We ran PBEsol on Si: the Si(001) surface with 1 B, 1 P and 3 H added, and 1 Si removed, structure 76a6ea and found that its total energy change from the initial state is 0.12 eV.
We ran r²SCAN on HfO2: monoclinic HfO2 with 1 N and 1 H added, structure 05db5f and found that its total energy change from the initial state is -1.37 eV.